First-principles data

With transition-state theory on r²SCAN+rVV10 (no better than guessing on published processes), we obtain for the initial uptake of (2,4-dimethylpentadienyl)(ethylcyclopentadienyl)ruthenium after the inhibitor 3-hexyne (100 Pa; a layer with a one-molecule gap in each cell wherever it stays) on pristine Ru(0001) against a methylated amorphous SiO₂ model of SiOCH bearing 2.8 Si-CH₃ and 1.4 OH groups per nm² (p_precursor = 10 Pa) (remark: this method missed its lab check on sticking probabilities; first steps on ideal surfaces, not a film's selectivity; one patch of a glass that a learned potential made; the slab may have a lower form; this approach missed its lab check on selectivity; uptake on Ru(0001) is rough; uptake on SiOCH may be too low) a log10 of the Ru(0001)/SiOCH uptake rate ratio at 250 °C of 1.7 and a log10 of the Ru(0001)/SiOCH uptake rate ratio at 350 °C of 0.9.